Computed values

- zinc-blende AlAs in F-43m, Mn on Al's site, in its lowest form at each charge: HSE (remark: a charge isn't stable at this strain; not checked against measurements) E_f(ε) − E_f(0) for charge state q = +1 with EF at the VBM, biaxial strain ε = +2% in the (001) plane, most favorable orientation 4 meV, strain-induced shift in formation energy for the lowest-energy defect orientation, uniaxial stress along [110], -1% strain, q = +1, EF = E_VBM 37 meV
- reaction AlH2(iPr-amd)* → AlH(iPr-amd)* + H* on Al/Cu-terminated η2-CuAl(001) (axes b < c < a), iPr-amd: N,N'-diisopropylacetamidinate: harmonic transition-state theory on r²SCAN+rVV10//rev-vdW-DF2 (remark: the same calculation in rev-vdW-DF2 missed its lab check on barriers) log10 of the forward rate constant in s⁻¹ at 200 °C 2.2, log10 of the forward rate constant in s⁻¹ at 300 °C 4.2, log10 of the forward rate constant in s⁻¹ at 400 °C 5.6, common logarithm of the rate constant of the back reaction in s⁻¹ per site, at 300 °C and unit coverages 6.5, log10 of the reaction probability per gas-surface collision at 300 °C 0.0